Calculated properties

dissociation of adsorbed SiH₃CH₃ into adsorbed SiH₂CH₃ and adsorbed H on the Si-terminated (011) surface of PtSi (b < a < c setting) precovered with 5.1 F per nm², surface cell area 1.58 nm²
functional: r2SCAN+rVV10//rev-vdW-DF2
remark: the same calculation in rev-vdW-DF2 missed its lab check on clean surfaces' barriers; any barrier to entering the layer is left out
E_TS − E(gas-phase reactant): -0.09 eV

amorphous In-Zn oxide (In:Zn = 1:5), In atom (bonded to 5 O; 3.75 Å from the defect) at an O vacancy (charge 0; the missing O was bonded to 4 Zn; nearest metals Zn at 1.6 Å, Zn at 1.7 Å, Zn at 1.8 Å, Zn at 2.0 Å and Zn at 3.4 Å)
functional: HSE06 on r2SCAN geometries
remark: such values missed their lab check, which had only other elements; a learned potential made the glass
nuclear quadrupole interaction constant C_Q(¹¹⁵In): 252 MHz

a-Si₂N₂O whose surface holds 1.7 NH₂, 3.4 OH and 3.4 NH per nm², surface N atom (bonded to 2 H and Si, and to Hf of the adsorbate; donating an H bond to O; 0.5 Å below the adsorbate-free surface's top heavy atom; one of 2 alike) beside intact adsorbed HfF4, coverage 0.85 × 10¹⁴ cm⁻²
functional: r2SCAN ΔSCF on r2SCAN+rVV10 geometries
remark: its lab check passed, but had no case like this; one small patch, and a learned potential made the glass; the surface is metastable, as it has a lower form
binding energy E_b of the nitrogen 1s level with respect to the vacuum level of the surface without adsorbates (calibrated to one measured line): 404.20 eV
N 1s core-level shift with respect to the substrate line: 2.00 eV
N 1s initial-state shift vs. the substrate line: 1.16 eV
final-state contribution to the N 1s core-level shift relative to the substrate peak: 0.84 eV

the aqueous cleavage of the Si-Ge bond of SiH(GeH3)2-GeH3 (a cluster model of SiGe) by OH⁻ with N(CH3)4⁺, 3 further explicit waters, etchant at 1 mol/L, its parts already together, associative path
functional: PBE0-D3(BJ)/SMD//B3LYP-D4
remark: this method missed its lab check; ωB97M-V's barriers for Ge and SiGe are far above those from measured etch rates
Gibbs free energy barrier at 25 °C (largest rise from the reactants or any preceding minimum): 52.1 kJ/mol
log10 of the per-bond transition state theory rate in s⁻¹ at 25 °C with 1 M preformed etchant complex: 3.7

GaN, Pt-on-Ga substitution (Pt_Ga), charge +1, spin 1, about Cs symmetry, nucleus: Ga with 4 N at 1.93 to 1.96 Å, 3.18 Å from the atom with the most spin, mean of 2 alike
functional: PBEsol on HSE06 geometries
remark: the ground state is unsure
e²qQ/h for ⁶⁹Ga: 9.52 MHz
net unpaired spin inside the atomic Voronoi polyhedron: 0.013 electrons

a-InGaZnO₄ obtained at a quenching rate of 270 K ps⁻¹, O atom (neighbours Ga at 1.89 Å (which has 4 O), In at 2.08 Å (3 O), In at 2.17 Å (5 O); 3.21 Å from the defect) at an O vacancy holding one H (charge 0; as H on metal; the missing O was bonded to 2 In, 1 Ga and 1 Zn; nearest metals Ga at 1.8 Å, Zn at 2.0 Å, In at 2.3 Å, In at 3.6 Å and In at 3.7 Å)
functional: HSE06 on r2SCAN geometries
remark: a learned potential made the glass; this form is never the stable one in HSE06
s-orbital spin population in the atom's PAW sphere: 0.008 electrons
p-orbital spin population in the atom's PAW sphere: 0.063 electrons

gaseous GeMe3(SMe), name: (methanethiolato)trimethylgermane
functional: G0W0@ωB97X-D3(BJ)//ωB97X-D3(BJ)
ionization energy of occupied level 7, counted from the highest, degenerate levels grouped: 14.9 eV
ionization energy of occupied level 8, counted from the highest, degenerate levels grouped: 16.1 eV
ionization energy of occupied level 9, counted from the highest, degenerate levels grouped: 20.0 eV

Cl on O's site in amorphous Ga-Zn oxide (Ga:Zn = 1:1), at an O site originally bonded to Ga at 1.83 Å, Ga at 1.88 Å, Zn at 1.99 Å
functional: HSE06 (relaxed in HSE06)
remark: a learned potential made the glass; not checked against measurements; one site in one model; one of its charges may have a lower form; includes a lasting rearrangement of the glass
E_CBM - E(1+/1-): -0.10 eV

gas-phase protolysis Sc(Me-amd)Cp2 + HCOOH → Sc(Me-amd)(HCOO)Cp + CpH, Me-amd: N,N'-dimethylacetamidinate
functional: transition-state theory with Eckart tunneling on PW6B95-D3(BJ)//ωB97X-D3(BJ)
remark: the same calculation in ωB97M-V missed its lab check on rates
base-10 logarithm of the limiting high-pressure rate constant k_∞ in cm³ molecule⁻¹ s⁻¹ at 100 °C: -19.1
base-10 logarithm of the limiting high-pressure rate constant k_∞ in cm³ molecule⁻¹ s⁻¹ at 200 °C: -18.3
base-10 logarithm of the limiting high-pressure rate constant k_∞ in cm³ molecule⁻¹ s⁻¹ at 300 °C: -17.7
base-10 logarithm of the limiting high-pressure rate constant k_∞ in cm³ molecule⁻¹ s⁻¹ at 400 °C: -17.3

surface reaction CHC(O)CHC(O)O_ads → CC(O)CHC(O)O_ads + H_ads on single-crystal Rh(100)
functional: rev-vdW-DF2
remark: not checked against measurements
energy change of the surface reaction, each species adsorbed on its own: -0.03 eV

alpha-BeO, vacancy–F defect pair (V_Be–F_O), most favourable atomic arrangement for each defect charge
functional: DD-r2SCAN
remark: the spin is unsure; not checked against measurements
V_rel (q = +1, E_F = VBM): 3.5 Å³
V_rel (q = +1, E_F = CBM): 11.6 Å³
slope of defect formation energy vs. (001) biaxial tensile strain, charge state +1, Fermi level at VBM: -24 meV/%
rate of change of the formation energy with uniaxial-stress tensile strain along [100], q = +1, Fermi energy at the valence band edge, lowest value over orientations: -16 meV/%
max ∂E_form/∂ε for [100] uniaxial stress, tension positive, maximum taken over orientations, charge state q = +1, ε_F = VBM: 5 meV/%

isolated Os adatom on Pt(111)
functional: r2SCAN+rVV10
d_min(adatom–Pt) at the lowest-energy adsorption site: 2.41 Å
height h at the preferred adsorption site, above the top atom of the clean surface: 1.65 Å
Bader charge in the most favourable adsorption site: 0.40 e
magnitude of the Hirshfeld atomic spin population N↑ − N↓ of the adatom at the minimum-energy site: 2.38 μ_B
hcp-site energy referenced to the fcc site: 0.245 eV